Calculated properties

Task: estimate the PET-OMat-S (machine-learned potential) result for tetragonal InCo₂Nb₂ [P4/mbm].
Answer: cell volume per atom 16 A^3/atom

Task: estimate the PET-OMat-S (machine-learned potential) result for orthorhombic ZnMgSrBaN [Pmmm].
Answer: cell volume per atom 27 A^3/atom